First-principles data

crystal; symmetry; case; theory; remark; result
sapphire (Al2O3); -; Y–Zr complex (Y(Al)–Zr(Al)), charge 0, spin 1/2, about C3 symmetry, nucleus: Al with 6 O at 1.84 to 2.01 Å, 3.52 Å from the atom with the most spin, mean of 3 alike; DFT-HSE06; -; "quadrupole coupling eQVzz/h of ²⁷Al -4.54 MHz; field-gradient asymmetry η 0.61; net spin on the atom (in its Voronoi cell) 0.001 electrons; net p spin on the atom (in its PAW sphere) 0.001 electrons"
AlN; -; Ga–Zn complex (Ga(Al)–Zn(Al)), charge +1, spin 1, about Cs symmetry, nucleus: Al with 4 N at 1.87 to 1.91 Å, 1.91 Å from the atom with the most spin; r²SCAN on HSE06 geometries; -; "quadrupole coupling eQVzz/h of ²⁷Al 3.87 MHz; net spin on the atom (in its Voronoi cell) -0.002 electrons"
hexagonal La2O3; P-3m1; Al on La's site next to interstitial H, charge 0, spin 1/2, about C1 symmetry, nucleus: Al with 4 O at 1.79 to 1.80 Å, part of the defect, 4.08 Å from the atom with the most spin; PBEsol on HSE06 geometries; "this charge is never the stable one; the cell is far too small for this state"; "quadrupole coupling eQVzz/h of ²⁷Al 6.82 MHz; net spin on the atom (in its Voronoi cell) 0.004 electrons"
4H-SiC; P63mc; Al on Si's site next to F on C's site, 4H polytype, charge +1, spin 1/2, on the hexagonal site of Si and the quasi-cubic site of C, about Cs symmetry, nucleus: Al with 3 C at 1.93 to 1.95 Å and 1 F at 1.95 Å, part of the defect, 3.43 Å from the atom with the most spin; PBEsol on HSE06 geometries; this charge is never the stable one; "quadrupole coupling eQVzz/h of ²⁷Al 26.2 MHz; net spin on the atom (in its Voronoi cell) 0.026 electrons"